According to r²SCAN, the 11 O atoms (those within 4 Å of the defect) at interstitial H (charge -1; as H on metal; nearest metals Zn at 1.7 Å, In at 1.8 Å, In at 2.8 Å, Ga at 3.3 Å and Zn at 3.5 Å) in amorphous InGaZnO4 (cooled at 3 K/ps) (remark: not checked against measurements; a learned potential made the glass; usually not the lowest form at this charge; without the cell's charged background, about 0.2 eV higher per unit of positive charge) has a site-averaged initial-state O 1s CLBE shift relative to the same sites without the defect of -0.03 eV.